crystal	symmetry	theory	largest principal Born charge of W [e]
inverse trirutile Cr2WO6	P42/mnm	derived from Berry phases for the Born charges (r2SCAN)	9.38
wolframite-type nickel tungstate	-	derived from Berry phases for the Born charges (r2SCAN)	8.03